Simulation summary

r²SCAN+rVV10 run on pristine C54 TiSi2(001), surface Ti atom (bonded to 6 Si, and to N of the adsorbate; 0.1 Å below the adsorbate-free surface's top heavy atom) beside reacted NO (split into N (on Si and Ti) and O (on Si and Ti)), coverage 0.64 per nm² (remark: the thin slab distorts; the surface is metastable, as it has a lower form; other products may be lower) finished: shortest bond length Ti-Si = 2.53 Å, longest bond length Ti-Si = 2.90 Å, bond length Ti-N (to the adsorbate) = 2.31 Å
DFT (r2SCAN) run on gallium zinc oxide (amorphous, 1 Ga per 1 Zn), O atom (bonded to 2 Ga and 1 Zn; to 2 Ga and 2 Zn without the defect; 2.39 Å from the defect) at interstitial H (charge -1; as a hydroxyl; nearest metals Ga at 2.4 Å, Zn at 2.4 Å, Zn at 2.7 Å, Zn at 3.1 Å and Zn at 3.2 Å) (remark: not checked against measurements; a learned potential made the glass; metals trap two of the electrons, and in HSE06 such forms are almost never as stable as charge +1; includes a lasting rearrangement of the glass; without the cell's charged background, about 0.2 eV higher per unit of positive charge; with the core hole its sign may differ) finished: initial-state O 1s binding-energy shift (relative to its element's mean in the defect-free film) = -0.13 eV, initial-state O 1s binding-energy shift (relative to the same atom without the defect) = -0.73 eV
r²SCAN+rVV10 run on Ta(NtBu)(NEt2)3 adsorbed on hydroxylated monoclinic ZrO2(-111), with 4.5 bridging OH per nm², coverage 0.56 per nm², intact finished: deformation energy of the surface = 0.23 eV, deformation energy of the adsorbate = 0.13 eV, interaction energy of the deformed adsorbate and surface = -1.85 eV, nonlocal dispersion term of the adsorption energy = -1.10 eV
hybrid DFT (HSE06) run on near-interface Ga dangling bond with three N back-bonds at SiO2 on both polar faces of Al0.25Ga0.75N, 0.6 Å into the Al0.25Ga0.75N from interface 1, the metal face, (0001), of Al0.25Ga0.75N against SiO2 (remark: one site in one model) finished: net spin moment (charge state +1) = 0.00 μB, length of the Ga atom's shortest bond, to N (charge state +1) = 1.867 Å, intrinsic atomic orbital (IAO) charge of the Ga atom (charge state +1) = 0.97 e
DFT (r2SCAN) run on MgAl2 (space group I41/amd), r2SCAN structure finished: mean Fermi velocity = 12.2 ×10⁵ m/s
rev-vdW-DF2 run on the reaction Sc(Me-amd)Cp2(g) + 3 Al(C2H5)3(g) → Al3Sc(s) + 12/5 CpH(g) + 9 C2H4(g) + 2 HCN(g) + 29/5 H2(g), Me-amd: N,N'-dimethylacetamidinate (remark: this method missed its lab check, putting depositions too far uphill) finished: electronic reaction energy = 14.43 eV, reaction free energy with each gas at 1 bar (200 °C) = 3.02 eV, reaction free energy with each gas at 1 bar (300 °C) = 1.02 eV, reaction free energy with each gas at 1 bar (400 °C) = -0.96 eV
RPBE run on HBr adsorbed on clean cubic TaN(100) (distorted), coverage 0.65 per nm², reacted: split into Br (on Ta) and H (on Ta), 1 Br-H bond opened (remark: the thin slab distorts; the surface is metastable, as it has a lower form) finished: shortest bond from adsorbate Br to surface Ta = 2.60 Å
hybrid DFT (HSE06) run on ferroelectric orthorhombic hafnium dioxide, fluorine–titanium defect pair (F(O)–Ti(Hf)), in its lowest form at each charge (remark: the supercell may bias an open shell's anisotropy; not checked against measurements) finished: change in formation energy at a hydrostatic volume change of -1.5% (charge 0) = -27 meV, change in formation energy at a hydrostatic volume change of +1.5% (charge 0) = 14 meV, change in formation energy at -2% biaxial strain in the (001) plane (charge 0) = -108 meV, change in formation energy at +2% biaxial strain in the (001) plane (charge 0) = 8 meV, change in formation energy at -1% strain under uniaxial stress along [100] (charge 0) = -15 meV, change in formation energy at +1% strain under uniaxial stress along [100] (charge 0) = 7 meV
rev-vdW-DF2 run on H scission step AlH2(N(CH3)2)* → AlH(N(CH3)2)* + H* on the (110) facet of Mo finished: Al-H distance in the transition state (breaking bond) = 1.90 Å, magnitude of the transition state's imaginary frequency (rigid slab) = 185 cm-1, net Bader charge on the adsorbate in the transition state = -0.30 e, zero-point correction to the forward barrier = -0.02 eV
B2GP-PLYP-D3(BJ)//ωB97X-D3(BJ) run on gas-phase electron-impact dissociative ionization e + CH3Cl → CH3⁺ + Cl + 2e (remark: this method's mean absolute error is over its lab check's limit) finished: thermochemical threshold energy at 0 K = 13.21 eV
transition-state theory on HSE06-D3(BJ)//r²SCAN+rVV10 with a ωB97M-V cluster correction run on slab of Si(111) whose top-layer atoms are each capped with one H, etch step (*Si)GeF3 + H2O(g) → *SiH + GeF3(OH)(g) (H2O breaking the last Ge-Si back bond), 1.15 nm² cell (remark: r2SCAN+rVV10 missed its lab check on barriers) finished: log10 of the rate of crossing the barrier in s⁻¹ (from the gas at 1 Torr, per free site, 25 °C) = -34.4, log10 of the rate of crossing the barrier in s⁻¹ (from the gas at 1 Torr, per free site, 250 °C) = -18.7, log10 of the rate of crossing the barrier in s⁻¹ (from the gas at 1 Torr, per free site, 600 °C) = -10.2, log10 of the rate constant of crossing the barrier in s⁻¹ (from the adsorbed state, 25 °C) = -28.2, log10 of the rate constant of crossing the barrier in s⁻¹ (from the adsorbed state, 250 °C) = -10.9
transition-state theory on HSE06-D3(BJ)//r²SCAN+rVV10 run on AlN(0001) with 0.75 ML NH2 + 0.25 ML NH3 on the surface Al atoms, MoO2Br2 adsorbed, 1.00 nm² cell (remark: not checked against measurements; includes a surface proton's move; the polar slab has an unscreened field) finished: Arrhenius activation energy of molecular desorption (250 °C) = 1.00 eV, log10 of the rate constant of molecular desorption in s⁻¹ (150 °C) = 7.0, log10 of the rate constant of molecular desorption in s⁻¹ (250 °C) = 9.3, log10 of the rate constant of molecular desorption in s⁻¹ (350 °C) = 10.9, log10 of the rate constant of molecular desorption in s⁻¹ (450 °C) = 12.0
r²SCAN-D4//ωB97X-D3(BJ) run on gaseous BCl2(OSiMe3), name: dichloro(trimethylsiloxy)borane (remark: not checked against measurements; the ion is at best metastable; a dipole-bound anion wouldn't show in this basis) finished: adiabatic electron affinity = -0.02 eV
PBE0-D3(BJ) run on gas-phase reaction CrCp2 + NH3 → CrCp(NH2) + CpH (remark: not checked against measurements; a ground state's spin is unsure; the products need a change of spin; the barrier from the reactants' complex may be much higher) finished: activation enthalpy at 298 K (one step, from separated reactants) = 155.3 kJ/mol, activation entropy at 298 K and 1 bar (one step, from separated reactants) = -156 J/(mol K)
LC-ωPBE run on Si dangling bond back-bonded to three Si atoms near the HfO2/Si(001) interface, 0.7 Å into the Si from interface 2, the lower (001) face of Si against HfO2, total charge 0, reaction: Si• + H2O → Si-OH + H (remark: one path at one site in one model; the molecule starts bonded to another atom; the released atom ends up bonded, not free; an end point may not be fully relaxed; the path dips below its end; not checked against measurements) finished: reaction energy (final less initial state) = -0.32 eV
DFT (r2SCAN) run on amorphous oxide with a metal composition of In:Ga:Zn = 4:2:3, O atom (bonded to 4 In; 2.74 Å from the defect) at interstitial H (charge -1; as a hydroxyl; nearest metals Zn at 2.5 Å, In at 2.5 Å, In at 2.5 Å, In at 2.7 Å and Zn at 2.9 Å) (remark: such values missed their lab check; a learned potential made the glass; it may ionize in a larger cell; metals trap two of the electrons, and in HSE06 such forms are almost never as stable as charge +1) finished: quadrupole coupling C_Q of ¹⁷O = -2.24 MHz, field-gradient asymmetry η = 0.59